Computed values

Calculations on AuCo (P4/mmm) with SevenNet-0 (machine-learned potential) yield a volume of 14.8 Å³ per atom.
Calculations on SnTi2(11-20) (P6_3/mmc) (9.4 Å thin film) with GGA-PBE (remark: doubtful: it includes the strain energy of another functional's geometry) yield a surface energy per unit area of 1.34 J m⁻².
Calculations on thortveitite-type scandium disilicate(110) (10.2 Å thin film) with MACE-MPA-0+D3(BJ) (machine-learned potential) yield a surface energy per unit area of 1.15 J m⁻².
With revTPSS, we obtain for SnPbSTe (R3m) a computed widest gap in the density of states around E_F of 0.257 eV and a computed energy gap between occupied and unoccupied states of 0.257 eV.
With rev-vdW-DF2, we obtain for a neutral H interstitial defect (H_{i}) in Sc2Ge2Te5 (P-3m1) (simulation box of 36 atoms) a largest displacement magnitude among host-lattice atoms of 0.120 Å.
With rev-vdW-DF2, we obtain for a 2D form of SnGeSeTe (Pm) (number of layers: 1) a hole effective mass (harmonic mean over directions) of 0.144 m_e.
Calculations on InAl3Ni4 (Im-3m) with LDA (VWN) yield a density of electronic states g(E) within roughly 0.4 eV on either side of the Fermi level of 0.455 states/eV per atom.
With HSE06@PBE, we obtain for the (010) surface of orthorhombic MgSiN2 (Pna21) (12.9 Å film) an E_vac − E_CBM of 2.05 eV.
Calculations on orthorhombic nickel germanide(100) (7.9 Å thin film) with LDA yield a density of electronic states g(E) within roughly 0.2 eV on either side of the Fermi level of 0.557 states/eV per atom.
With rev-vdW-DF2, we obtain for a 2D form of Fe2PCl (P4mm) (2-layer stack) (remark: doubtful) a density of electronic states g(E) within roughly 0.2 eV on either side of the Fermi level of 0.726 states/eV per atom.
Calculations on rutile magnesium fluoride(100) (P4_2/mnm) (11.7 Å thin film) with GGA-PBEsol (remark: doubtful: it includes the strain energy of another functional's geometry) yield a surface energy per unit area of 0.75 J m⁻².
With LDA, we obtain for Au substituting for Al in TaAl3 (Pm-3m) (1 in 24) (remark: doubtful: it includes the strain energy of another functional's geometry) a substitutional energy of -1.00 eV.
With r2SCAN+D3(BJ), we obtain for vanadium on the P site in PAsO4 (Pnma) (1 in every 8 substituted) (remark: doubtful) a substitutional energy of -0.18 eV.
Calculations on NiPtGeSi (Pmc2_1) with revPBE (remark: doubtful: it includes the strain energy of another functional's geometry) yield a formation enthalpy of -0.38 eV atom⁻¹.
Calculations on Cs4NF(010) (C2/m) (6.8 Å thin film) with GGA-PBE yield a ⟨d_NN⟩ of 2.696 Å, a slab thickness d between the centres of the outermost atoms of 5.120 Å and a minimum interatomic distance of 1.187 Å.
With PET-OMAD-S (machine-learned potential), we obtain for Ge3Si3N8 (Pm) a formation enthalpy of -0.71 eV atom⁻¹.
Calculations on a 2D form of Sn2HfS5Se with GGA-PBEsol yield an E_vac − E_VBM of 6.18 eV.
With GGA-PBE, we obtain for AlGa2As3(11-20) (P3m1) (4.1 Å thin film) an E_vac − E_VBM of 5.37 eV.
Calculations on a neutral La-on-Y antisite (LaY) (next to 12 Al and 4 Y) in Al8Y3La (P-4m2) (simulation box of 24 atoms) with GGA-PBEsol yield a density of electronic states g(E) within roughly 0.4 eV on either side of the Fermi level of 0.541 states/eV per atom.
Calculations on a neutral Ba monovacancy (VBa) in barium zirconate (I4/mcm) (simulation box of 30 atoms) with GGA-PBEsol (remark: doubtful) yield a total spin moment per cell of 1.908 μ_B.
Calculations on CdZnAu2 (P2/m) with WC yield a density of electronic states g(E) within roughly 0.4 eV on either side of the Fermi level of 0.295 states/eV per atom.
Calculations on a 2D form of SnSSe (P6_3mc) (number of layers: 1) with LDA (remark: doubtful) yield an E_vac − E_VBM of 6.73 eV.
Calculations on a neutral Si vacancy in willemite-II Si3N4 (I-43d) (28-atom cell) with LDA yield a total spin moment per cell of 4 μ_B and a maximum local spin moment of 0.232 μ_B.
With WC, we obtain for MnCoBa2O5 (P4/mmm) (remark: doubtful) a density of electronic states g(E) within roughly 0.4 eV on either side of the Fermi level of 0.488 states/eV per atom and a near-E_F spin polarization of -57.36 %.
With GGA-PBE, we obtain for In on the Zn site (InZn) (site 3 of 4) in Zn4MgO5 (R3m) (1 in every 12 substituted) a cell parameter a of 3.295 Å, a lattice parameter c of 40.30 Å, an avg. dopant–NN distance (4 neighbors) of 2.124 Å and a change in average atomic volume of 2.789 %.
With GGA-PBE, we obtain for Pb3STe2(100) (I4/mmm) (6.7 Å thin film) (remark: doubtful: it includes the strain energy of another functional's geometry) a surface energy per unit area of 0.35 J m⁻².
Calculations on dizirconium silicide(101) (I4/mcm) (8.2 Å thin film) with vdW-DF-cx yield a computed energy gap of 0.00 eV. In the lab, bulk Zr2Si (tetragonal, I4/mcm) shows a band gap of 0 eV (metallic, no gap).
With PET-OMat-S (machine-learned potential), we obtain for GaInSc2Y4N8 (Cm) a volume of 13.2 Å³ per atom.
With GGA-PBEsol, we obtain for a neutral Hf monovacancy (VHf) in Hf2CO (R-3m) (28-atom simulation cell, with respect to the elemental phases) a formation enthalpy of 2.58 eV.
With r²SCAN, we obtain for GaAl2TiO6 (R3) (remark: doubtful: it includes the strain energy of another functional's geometry) a formation enthalpy of -2.92 eV atom⁻¹.
Calculations on a sheet of InI (Cmcm) (2 layers) with PBE0@PBE yield an E_vac − E_CBM of 2.57 eV.
With GGA-PBEsol, we obtain for the (001) surface of W2MoSi6 (C222) (13.2 Å film) a surface energy per unit area of 2.26 J m⁻².